DFT results

Formula  Space group  Method  Result
C8H10  P21/c, #14  r2SCAN+rVV10  theoretical minimum direct band gap 4.51 eV
K3O6Sr2Tc  C2/m, #12  HSE06  theoretical minimum direct band gap 1.79 eV
Fe9O24Ti7  P1, #1  HSE06  theoretical minimum direct band gap 1.73 eV
C13H7Cl3O3  P-1, #2  HSE06  theoretical minimum direct band gap 3.12 eV; theoretical energy gap including spin-orbit interaction 3.12 eV